Calculated properties

According to r²SCAN-D4//PBE0-D3(BJ), the gas-phase reaction Ti(C5Me5)(OMe)3 + H2O → Ti(C5Me5)(OH)(OMe)2 + MeOH (remark: not checked against measurements) has a heat of reaction at 298 K (ΔH, negative if exothermic) of 10.7 kJ/mol.